Computed values

rhombohedral Nb4Cr intermetallic in R-3m, rhombohedral by PBEsol → volume 16.2 Å³ per atom